Simulation summary

r2SCAN meta-GGA predicts that Ba2FeSiO6 (space group P21) has a cell volume per atom of 16 Å3/atom. r2SCAN meta-GGA predicts that Y2Ni17 (space group No. 194) has a cell volume per atom of 12 Å3/atom.